Q: What does PET-OMat-S (machine-learned potential) give for tetragonal Pd4Ni4Si3Ge (I4mm)?
A: The volume is 13.1 Å³ per atom.

Q: What does SevenNet-l3i5 (machine-learned potential) give for tetragonal Sc-Co-Ga compound Sc5Co4Ga (P4/mmm)?
A: The volume is 16.1 Å³ per atom.

Q: What does PBEsol give for tetragonal Ti-W-Co compound Ti5WCo4 (P4/mmm) (under an applied pressure of 2.5 GPa)?
A: The calculated band gap is 0.00 eV.

Q: What does PET-OMat-S+D3(BJ) (machine-learned potential) give for Cr2S3Se (P3m1)?
A: The incompressibility is 56 GPa.

Task: estimate the SCAN result for cubic zirconium platinum boride Zr2Pt6B (Fm-3m) (fixed V2Pt6B cell).
Answer: calculated band gap 0.00 eV

Q: What does HSE06 give for tetragonal calcium ruthenium iron oxide Ca3RuFe2O9 (P4/mmm) (remark: doubtful: the cells may be in different spin or electronic states, so their differences needn't come from the stated change)?
A: The net magnetization is 0.63 Bohr magnetons per atom.

Task: estimate the SOGGA11 result for monoclinic HfNb2Si3Ge3 (C2).
Answer: density of electronic states g(E) within roughly 0.2 eV on either side of the Fermi level 0.253 states/eV per atom

Task: estimate the HSE06 result for tetragonal MgHg4S4Te (I-4m2).
Answer: calculated band gap 0.36 eV

Task: estimate the rev-vdW-DF2 result for monoclinic TeSO4 (C2/c).
Answer: harmonic mean of the directional hole effective masses 2.683 m_e

Q: What does r2SCAN give for rhombohedral CdB2GeO6 (R-3) (remark: doubtful)?
A: The harmonic mean of the directional hole effective masses is 1.669 m_e.

Q: What does r2SCAN give for monoclinic CuSnGeO5 (C2/c)?
A: The ρ is 5.815 g cm⁻³, the mean NN distance is 1.829 Å, the unit-cell parameter a is 6.075 Å, the length of lattice vector b is 9.121 Å, the unit cell dimension c is 7.459 Å and the β (conventional cell) is 112.3 deg.

Task: estimate the r2SCAN result for γ-Ba4Ta2O9 (P6_3/m) ([1-100] axis strained by +2.4%, remaining dimensions unchanged).
Answer: calculated minimum direct band gap 4.531 eV